Computed values

With HSE06, we obtain for Cr2BiTe6 (P-31m, #162) a total magnetic moment per atom of 0.52 μB per atom. Calculations on PuPt2Si2 (P4/nmm) (+1.5% biaxial strain in the (001) plane) with r2SCAN (remark: not the ground state) yield a total magnetic moment per atom of 1.07 μB per atom.